First-principles data

Task: estimate the anisotropic Eliashberg theory in r2SCAN result for orthorhombic MgNbB4 (space group Pmma, no. 51).
Answer: superconducting transition temperature from anisotropic Eliashberg theory in r2SCAN, including any correction for spin-orbit coupling 0.0 K